{"formula": "TaK3SeTe3", "sg": "R3m", "case": "uniaxial strain ∥ [0001]: +0.5%", "xc": "HSE06", "volume per atom [Å³ per atom]": 38.8}